Computed values

crystal; case; method; shortest central atom–ligand distance d(Hf–N) [Å]; longest center-to-ligand Hf–N distance [Å]; shortest central atom–ligand distance d(Hf–O) [Å]; longest center-to-ligand Hf–O distance [Å]; smallest N–Hf–N valence angle [deg]; maximum N–Hf–N valence angle [deg]
gaseous Hf(NMe2)3(O2CH); name: tris(dimethylamido)(formato)hafnium; ωB97X-D3(BJ); 2.019; 2.038; 2.264; 2.330; 102; 110